First-principles data

Formula & Space group & Theory & Separation between E$_c$↑ and E$_c$↓ [eV] \\
\hline
Rb$_2$CrF$_8$ (rubidium chromium fluoride) & C2/m, no. 12 & r2SCAN meta-GGA & 0.78 \\